DFT results

1. cubic Rh4Zr4SbAs3 (space group P-43m, cubic): LDA (remark: doubtful: it includes the strain energy of another functional's geometry) energy of mixing ΔE_mix (reference states: ZrRhSb and ZrRhAs, both in space group F-43m) 16.64 meV/atom
2. MgPtIn (space group I4mm), (110) surface, 14.7 Å film: optB88-vdW work function Φ 4.49 eV
3. TeSO4 (space group Cc), neutral Li interstitial, 24-atom cell: HSE06 calculated largest gap near E_F 1.670 eV, calculated energy gap between occupied and unoccupied states 1.670 eV, net spin magnetic moment per cell 1 Bohr magnetons
4. cubic AlAu2Hf3 (space group Fd-3m, cubic), Cu dopant on an Au site, 1-in-8 replacement: HSE06 calculated energy gap between occupied and unoccupied states 0.000 eV
5. triclinic Zr4CN3 (space group P-1, triclinic), B dopant on a C site, 1-in-4 replacement: PBEsol N(E) within ~0.4 eV of E_F 0.284 states/eV per atom
6. D019 InNi3, Pb dopant on an In site, 1-in-6 replacement: r2SCAN substitution energy 0.89 eV
7. orthorhombic Sn4CaSe5 (space group Immm, orthorhombic), Sb dopant on a Sn site (site 2 of 2), 1-in-12 replacement: r2SCAN+SOC calculated energy gap between occupied and unoccupied states 0.000 eV
8. monoclinic Ag4YMg8 (space group C2/m, monoclinic), neutral Mg vacancy (14-fold site), 26 atoms per supercell: HSE06 N(E) within ~0.4 eV of E_F 0.419 states/eV per atom
9. trigonal TaZr2C2N(11-20) slab (space group P3m1, trigonal), t_film = 6.5 Å: r2SCAN surface energy γ 3.09 J m-2
10. BaLa5S8 (space group I-4): LDA N(E) within ~0.4 eV of E_F 0.619 states/eV per atom
11. orthorhombic Ru2GdB2(001) slab (space group Fddd, orthorhombic), t_film = 9.7 Å: r2SCAN magnetic moment per atom 1.41 μ_B/atom
12. tetragonal Ga2In2PAs3 (space group P-4m2, tetragonal), Pb dopant on a Ga site, 1-in-8 replacement: PET-OMat-S+D3(BJ) (machine-learned potential) substitution energy 1.31 eV
13. Sr3Sn4Sb (space group I4/mcm), La substituting for Sr (11-fold site), 1 in 12: PBEsol N(E) within ~0.4 eV of E_F 0.443 states/eV per atom
14. tetragonal Pd2Pt3Co5 (space group P4/mmm, tetragonal), Au dopant on a Co site (next to 4 Co, 4 Pd and 4 Pt), 20% Au substitution: rMGGAC (remark: doubtful) N(E) within ~0.4 eV of E_F 0.823 states/eV per atom, spin polarization near the Fermi level -23.90 %, net spin magnetic moment per cell 5.062 Bohr magnetons, highest spin magnetic moment among all atomic sites 2.271 Bohr magnetons
15. tetragonal SnNi2BaSb (space group P4/nmm, tetragonal): PBEsol (remark: doubtful) N(E) within ~0.2 eV of E_F 0.613 states/eV per atom
16. monoclinic Al2In2PSb3(010) slab (space group Cm, monoclinic), t_film = 4.4 Å: HSE06 E_vac − E_CBM 3.44 eV
17. monoclinic Mo4W2TaTi2(001) slab (space group C2/m, monoclinic), t_film = 20.1 Å: HSE06 calculated band-gap energy 0.00 eV
18. 211 MAX phase AlNb2C, Lu dopant on a Nb site, 1-in-16 replacement: r2SCAN unit-cell parameter a 3.119 Å, lattice parameter c 14.03 Å, mean distance between the dopant and its 3 nearest neighbours 2.311 Å, ΔV/V (per-atom volumes) 1.479 %
19. monoclinic Ga5CuPd6 (space group P2/m, monoclinic): r2SCAN unit-cell parameter a 4.120 Å, lattice constant b 6.674 Å, lattice parameter c 6.561 Å, calculated density 10.17 g/cm3, average nearest-neighbor distance 2.596 Å, β (conventional cell) 108.0 degrees
20. tetragonal V2TiN(100) slab (space group P4/nmm, tetragonal), t_film = 4.5 Å: r2SCAN+D3(BJ)-ATM N(E) within ~0.2 eV of E_F 0.830 states/eV per atom
21. orthorhombic RhCo5Mo2 (space group Amm2, orthorhombic): MACE-MPA-0 (machine-learned potential) formation energy per atom -0.05 eV per atom
22. orthorhombic ZnMg2Si(010) slab (space group Amm2, orthorhombic), t_film = 9.7 Å: HSE06 calculated band-gap energy 0.00 eV
23. InSb3STe5 (space group Cm): PET-OMAD-S+D3(BJ) (machine-learned potential) lowest zone-center optical phonon frequency (negative if imaginary) 42.63 cm-1
24. fcc Fe (space group Fm-3m, cubic): HSE06 N(E) within ~0.4 eV of E_F 0.596 states/eV per atom, spin polarization near the Fermi level -54.85 %, highest spin magnetic moment among all atomic sites 3.183 Bohr magnetons [lab value: ordered moment = 0.7 μB (fcc, for Fe, metastable fcc phase)]